Simulation summary

Ti(CH3CH(CH3)O)2(NH3) adsorbed on N/Ti-terminated TiN(100)
functional: rev-vdW-DF2
shortest Ti–N bond length between adsorbate and surface: 1.92 Å
shortest adsorbate-surface Ti-Ti bond length: 2.84 Å
shortest O–Ti bond length between adsorbate and surface: 2.17 Å
d_C–C of the adsorbed species: 1.52 Å
adsorbate Ti–O bond length: 1.95 Å
adsorbate C–O bond length: 1.42 Å